Simulation summary

## BaCa2MoN4 (Pbca)
r2SCAN shifted to the HSE06 gap results
refractive index in the long-wavelength limit: 2.36
high-frequency relative permittivity: 5.57
real refractive index (589 nm): 2.49
Δn (long-wavelength limit): 0.029
optical anisotropy Δn (589 nm): 0.037
Abbe's number: 13

## MnRh5Se8 (F-43m)
r2SCAN shifted to the HSE06 gap results
refractive index in the long-wavelength limit: 5.17
high-frequency relative permittivity: 26.7
real refractive index (589 nm): 3.74
direct-transition absorption onset at α = 1 × 10⁴ cm⁻¹: 0.86 eV
calculated absorption threshold measured from the band-gap energy: 0.23 eV
direct-transition absorption onset at α = 10 × 10⁴ cm⁻¹: 0.96 eV

## Sr4Cu2O7 (P21/c)
r2SCAN shifted to the HSE06 gap results
refractive index in the long-wavelength limit: 2.47
high-frequency relative permittivity: 6.08
real refractive index (589 nm): 3.19
Δn (long-wavelength limit): 0.203
optical anisotropy Δn (589 nm): 0.788
direct-transition absorption onset at α = 1 × 10⁴ cm⁻¹: 2.32 eV

## SrYCuSe2S (Cmcm)
r2SCAN shifted to the HSE06 gap results
refractive index in the long-wavelength limit: 2.52
high-frequency relative permittivity: 6.33
real refractive index (589 nm): 2.69
Δn (long-wavelength limit): 0.058
optical anisotropy Δn (589 nm): 0.063
direct-transition absorption onset at α = 1 × 10⁴ cm⁻¹: 2.71 eV

## K2TmPuO6 (Fm-3m)
r2SCAN shifted to the HSE06 gap results
remark: 4f levels left out
refractive index in the long-wavelength limit: 2.15
high-frequency relative permittivity: 4.61
real refractive index (589 nm): 2.29
Abbe's number: 8.6
direct-transition absorption onset at α = 1 × 10⁴ cm⁻¹: 3.14 eV
calculated absorption threshold measured from the band-gap energy: 0.03 eV

## RaAcAgS3 (C2/m)
r2SCAN+rVV10 shifted to the HSE06 gap results
refractive index in the long-wavelength limit: 2.34
high-frequency relative permittivity: 5.46
real refractive index (589 nm): 2.50
Δn (long-wavelength limit): 0.040
optical anisotropy Δn (589 nm): 0.101
direct-transition absorption onset at α = 1 × 10⁴ cm⁻¹: 2.37 eV

## NpO2(SO4) (P21/c)
r2SCAN shifted to the HSE06 gap results
refractive index in the long-wavelength limit: 1.77
high-frequency relative permittivity: 3.12
real refractive index (589 nm): 1.81
Δn (long-wavelength limit): 0.070
optical anisotropy Δn (589 nm): 0.056
Abbe's number: 23

## LiTlZrBr6 (P-31c)
r2SCAN+rVV10 shifted to the HSE06 gap results
refractive index in the long-wavelength limit: 2.03
high-frequency relative permittivity: 4.13
real refractive index (589 nm): 2.14
Δn (long-wavelength limit): 0.027
optical anisotropy Δn (589 nm): 0.041
Abbe's number: 12

## Rb2NaAsO4 (P21/m)
r2SCAN shifted to the HSE06 gap results
refractive index in the long-wavelength limit: 1.61
high-frequency relative permittivity: 2.59
real refractive index (589 nm): 1.63
Δn (long-wavelength limit): 0.014
optical anisotropy Δn (589 nm): 0.015
Abbe's number: 55

## ThNBr (P4/nmm)
r2SCAN+rVV10 shifted to the HSE06 gap results
refractive index in the long-wavelength limit: 2.36
high-frequency relative permittivity: 5.59
real refractive index (589 nm): 2.44
Δn (long-wavelength limit): 0.068
optical anisotropy Δn (589 nm): 0.071
Abbe's number: 24

## FeZrTaO6 (P42nm)
r2SCAN+U shifted to the HSE06 gap results
refractive index in the long-wavelength limit: 2.18
high-frequency relative permittivity: 4.76
real refractive index (589 nm): 2.25
Δn (long-wavelength limit): 0.110
optical anisotropy Δn (589 nm): 0.115
Abbe's number: 22

## AgB2S4O16 (P-1)
r2SCAN shifted to the HSE06 gap results
refractive index in the long-wavelength limit: 1.65
high-frequency relative permittivity: 2.72
real refractive index (589 nm): 1.71
Δn (long-wavelength limit): 0.133
optical anisotropy Δn (589 nm): 0.222
direct-transition absorption onset at α = 1 × 10⁴ cm⁻¹: 2.63 eV

## alpha-tellurium(I) iodide (P-1)
r2SCAN+rVV10 shifted to the HSE06 gap results
refractive index in the long-wavelength limit: 3.21
high-frequency relative permittivity: 10.3
real refractive index (589 nm): 4.39
Δn (long-wavelength limit): 0.126
optical anisotropy Δn (589 nm): 0.469
direct-transition absorption onset at α = 1 × 10⁴ cm⁻¹: 1.86 eV
experiment: electronic permittivity 12 (α)

## Rb4SiS4 (P42/nmc)
r2SCAN+rVV10 shifted to the HSE06 gap results
refractive index in the long-wavelength limit: 1.86
high-frequency relative permittivity: 3.45
real refractive index (589 nm): 1.91
Δn (long-wavelength limit): 0.008
optical anisotropy Δn (589 nm): 0.008
Abbe's number: 23

## Ca2VWO6 (C2/m)
r2SCAN+U shifted to the HSE06 gap results
refractive index in the long-wavelength limit: 2.87
high-frequency relative permittivity: 8.26
real refractive index (589 nm): 1.26
Δn (long-wavelength limit): 0.244
optical anisotropy Δn (589 nm): 0.482
direct-transition absorption onset at α = 1 × 10⁴ cm⁻¹: 1.44 eV

## K2BeCl4 (P21/m)
r2SCAN+rVV10 shifted to the HSE06 gap results
refractive index in the long-wavelength limit: 1.62
high-frequency relative permittivity: 2.62
real refractive index (589 nm): 1.64
Δn (long-wavelength limit): 0.006
optical anisotropy Δn (589 nm): 0.006
Abbe's number: 55

## C4H4O5N (P-1)
r2SCAN+rVV10 shifted to the HSE06 gap results
refractive index in the long-wavelength limit: 1.71
high-frequency relative permittivity: 2.91
real refractive index (589 nm): 1.74
Δn (long-wavelength limit): 0.288
optical anisotropy Δn (589 nm): 0.322
Abbe's number: 26

## Te2Se (P63mc)
r2SCAN shifted to the HSE06 gap with spin–orbit coupling results
refractive index in the long-wavelength limit: 5.57
high-frequency relative permittivity: 31.0
real refractive index (589 nm): 5.96
Δn (long-wavelength limit): 0.567
optical anisotropy Δn (589 nm): 1.159
direct-transition absorption onset at α = 1 × 10⁴ cm⁻¹: 0.66 eV

## MgCoH3 (Pm-3m)
r2SCAN shifted to the HSE06 gap results
refractive index in the long-wavelength limit: 2.76
high-frequency relative permittivity: 7.61
real refractive index (589 nm): 2.99
Abbe's number: 9.5
direct-transition absorption onset at α = 1 × 10⁴ cm⁻¹: 3.59 eV
calculated absorption threshold measured from the band-gap energy: 0.15 eV

## Cs4CdZnSn2 (C2/m)
r2SCAN shifted to the HSE06 gap results
refractive index in the long-wavelength limit: 3.07
high-frequency relative permittivity: 9.45
real refractive index (589 nm): 3.38
Δn (long-wavelength limit): 0.648
optical anisotropy Δn (589 nm): 1.017
direct-transition absorption onset at α = 1 × 10⁴ cm⁻¹: 0.94 eV

## AgCoS2 (R-3m)
r2SCAN shifted to the HSE06 gap results
refractive index in the long-wavelength limit: 3.13
high-frequency relative permittivity: 9.81
real refractive index (589 nm): 3.62
Δn (long-wavelength limit): 0.036
optical anisotropy Δn (589 nm): 0.023
direct-transition absorption onset at α = 1 × 10⁴ cm⁻¹: 2.50 eV

## CsMnZr6I14 (Cmce)
r2SCAN+rVV10 shifted to the HSE06 gap results
refractive index in the long-wavelength limit: 2.56
high-frequency relative permittivity: 6.54
real refractive index (589 nm): 2.85
Δn (long-wavelength limit): 0.023
optical anisotropy Δn (589 nm): 0.026
direct-transition absorption onset at α = 1 × 10⁴ cm⁻¹: 1.72 eV

## Cs3HgCd2F9 (P-3m1)
r2SCAN shifted to the HSE06 gap results
refractive index in the long-wavelength limit: 1.60
high-frequency relative permittivity: 2.56
real refractive index (589 nm): 1.62
Δn (long-wavelength limit): 0.000
optical anisotropy Δn (589 nm): 0.000
Abbe's number: 54

## Cs3Ac2NpS6 (C2/m)
r2SCAN+rVV10 shifted to the HSE06 gap results
refractive index in the long-wavelength limit: 2.12
high-frequency relative permittivity: 4.51
real refractive index (589 nm): 2.29
Δn (long-wavelength limit): 0.121
optical anisotropy Δn (589 nm): 0.245
direct-transition absorption onset at α = 1 × 10⁴ cm⁻¹: 2.22 eV

## K3AgMn2Br8 (P-3m1)
r2SCAN+U+rVV10 shifted to the HSE06 gap results
refractive index in the long-wavelength limit: 1.76
high-frequency relative permittivity: 3.10
real refractive index (589 nm): 1.80
Δn (long-wavelength limit): 0.038
optical anisotropy Δn (589 nm): 0.039
Abbe's number: 26

## BaCaNiF6 (P-31c)
r2SCAN+U shifted to the HSE06 gap results
refractive index in the long-wavelength limit: 1.46
high-frequency relative permittivity: 2.12
real refractive index (589 nm): 1.47
Δn (long-wavelength limit): 0.006
optical anisotropy Δn (589 nm): 0.007
Abbe's number: 83

## KSbClF3 (Pbca)
r2SCAN shifted to the HSE06 gap results
refractive index in the long-wavelength limit: 1.69
high-frequency relative permittivity: 2.86
real refractive index (589 nm): 1.72
Δn (long-wavelength limit): 0.047
optical anisotropy Δn (589 nm): 0.055
Abbe's number: 30

## Na2CaThSe4 (P2/m)
r2SCAN+rVV10 shifted to the HSE06 gap results
refractive index in the long-wavelength limit: 2.32
high-frequency relative permittivity: 5.37
real refractive index (589 nm): 2.46
Δn (long-wavelength limit): 0.118
optical anisotropy Δn (589 nm): 0.146
direct-transition absorption onset at α = 1 × 10⁴ cm⁻¹: 3.40 eV

## K3Mo4O13F·3H2O (P-1)
r2SCAN shifted to the HSE06 gap results
refractive index in the long-wavelength limit: 1.88
high-frequency relative permittivity: 3.54
real refractive index (589 nm): 1.93
Δn (long-wavelength limit): 0.041
optical anisotropy Δn (589 nm): 0.046
Abbe's number: 25

## C24H30N6O6S2 (P-1)
r2SCAN+rVV10 shifted to the HSE06 gap results
refractive index in the long-wavelength limit: 1.80
high-frequency relative permittivity: 3.25
real refractive index (589 nm): 1.89
Δn (long-wavelength limit): 0.364
optical anisotropy Δn (589 nm): 0.475
Abbe's number: 8.5

## KLiIBr (P3m1)
r2SCAN+rVV10 shifted to the HSE06 gap results
refractive index in the long-wavelength limit: 1.69
high-frequency relative permittivity: 2.85
real refractive index (589 nm): 1.72
Δn (long-wavelength limit): 0.016
optical anisotropy Δn (589 nm): 0.019
Abbe's number: 31

## C15H12O7 (P-1)
r2SCAN+rVV10 shifted to the HSE06 gap results
refractive index in the long-wavelength limit: 1.73
high-frequency relative permittivity: 3.01
real refractive index (589 nm): 1.78
Δn (long-wavelength limit): 0.331
optical anisotropy Δn (589 nm): 0.384
Abbe's number: 19